DFT results

[BLYP] Au2PbSiSe4 [I222], on the lattice of BaAu2SiSe4: effective mass of electrons = 0.53 m₀
[r²SCAN] NbAu3S3Se [R3m], on the lattice of Ag3NbS3Se: effective mass of electrons = 0.24 m₀
[r2SCAN+D3(BJ)] C8H10N14O4 [P-1], +1% biaxial strain in the (001) plane (remark: doubtful): effective mass of electrons = 4.31 m₀
[TASK] C4H12I4N2 [P-1], at 9 GPa: effective mass of electrons = 0.86 m₀
[GGA-PBEsol] SnCdCs2TeSe3 [Cm], on the lattice of Cs2ZnSnTeSe3 (remark: doubtful): effective mass of electrons = 0.47 m₀
[LDA] GeSi5 [P-3m1], +1% uniaxial strain along [0001] (remark: doubtful: the gap is so narrow that the bands may be inverted): effective mass of electrons = 0.27 m₀
[r2SCAN+rVV10] HfTl2Br5I [I4mm]: effective mass of electrons = 1.11 m₀
[HISS] SbCl5 (antimony pentachloride) [P2_1/c], at 4 GPa (remark: doubtful): effective mass of electrons = 2.03 m₀
[AK13] Zn5MgS4Se2 [P3m1]: effective mass of electrons = 0.30 m₀
[r²SCAN] Al3Ga3ScN7 [Cm], -4.5% uniaxial strain along [010], other dimensions held (remark: doubtful): effective mass of electrons = 0.32 m₀
[vdW-DF3-opt2] Cd4SSeTe2 [I-42m]: effective mass of electrons = 0.04 m₀
[PBEsol+D3] Mg6SSeTe4 [P3m1], +1.12% shear strain between [0001] and [11-20]: effective mass of electrons = 0.22 m₀
[GGA-PBEsol] α-lithium nitride, +2.4% biaxial strain in the (0001) plane: effective mass of electrons = 0.30 m₀
[mBEEF] TiSn2SSe5 [P3m1] (remark: doubtful): effective mass of electrons = 0.49 m₀
[r2SCAN+D3(BJ)] Xe (xenon) [Im-3m], at 2 GPa: effective mass of electrons = 0.33 m₀
[r2SCAN+D3(BJ)-ATM] C26H16O2 [P2_1/c], +3% biaxial strain in the (010) plane: effective mass of electrons = 2.14 m₀